{"compound": "Nb3B4(001) (Immm)/Ba3SiO5(001) (I4/mcm) interface", "method": "r²SCAN+rVV10 with HSE06 band edges", "remark": "this method failed a lab check: a barrier's change between two metals on one substrate", "electron injection barrier [eV]": 2.40, "hole injection barrier [eV]": 2.54}